Computed values

gas-phase oxidative addition Ir(MeCp) + SiH2Cl2 → Ir(SiH2Cl)(MeCp)Cl by PW6B95-D3(BJ)//ωB97X-D3(BJ) (remark: the same calculation in ωB97M-V missed its lab check on transition metals' reaction enthalpies; strong spin-orbit coupling is left out) => reaction enthalpy at 298 K -322.1 kJ/mol
the gas-phase reaction Ru(dmbd)(CO)2 + SiH3NHSiH3 → RuH(N(SiH3)2)(dmbd)(CO)2, second reactant: a molecular model of an imide bridge; surface modeled: silicon nitride; dmbd: 2,3-dimethylbutadiene by PBE0-D3(BJ)//ωB97X-D3(BJ) (remark: not checked against measurements; the new group bends back onto the metal, which a surface may not allow) => reaction enthalpy at 298 K -3.3 kJ/mol
silylation channel of the gas-phase CuI + SiH4 reaction leading to Cu(SiH3) + HI by PW6B95-D3(BJ)//ωB97X-D3(BJ) (remark: not checked against measurements) => reaction enthalpy at 298 K 102.7 kJ/mol
gas-phase reaction Nb(CH3)3Cl2 + HCl → Nb(CH3)2Cl3 + CH4 by CCSD(T)//ωB97X-D3(BJ) (remark: the same calculation in ωB97M-V missed its lab check on transition metals' reaction enthalpies) => reaction enthalpy at 298 K -151.3 kJ/mol
gas-phase reaction CoBr2 + SiH4 → CoHBr + SiH3Br by ωB97M(2)//PBE0-D3(BJ) (remark: not checked against measurements) => reaction enthalpy at 298 K 95.8 kJ/mol
formation of Ir(CH2CHCH2)(SiH3)2(CO)3 from Ir(CH2CHCH2)(CO)3 and Si2H6 by gas-phase oxidative addition by r²SCAN-D4//ωB97X-D3(BJ) (remark: the same calculation in ωB97M-V missed its lab check on transition metals' reaction enthalpies) => reaction enthalpy at 298 K -63.9 kJ/mol
gas-phase reaction Si(NMe2)3(OtBu) → Si(NMe2)3(OH) + Me2C=CH2 by ωB97M-V//PBE0-D3(BJ) (remark: not checked against measurements) => reaction enthalpy at 298 K 64.7 kJ/mol, Gibbs energy of reaction at 298 K and 1 bar 5 kJ/mol, Gibbs energy of reaction at 500 K and 1 bar -37 kJ/mol, Gibbs energy of reaction at 700 K and 1 bar -79 kJ/mol
gas-phase reaction Rh(C2H4)2(acac) → Rh(C2H4)2 + acac, acac: acetylacetonate by ωB97M-V//PBE0-D3(BJ) (remark: not checked against measurements; unsure, as CCSD(T) disagrees) => reaction enthalpy at 298 K 351.1 kJ/mol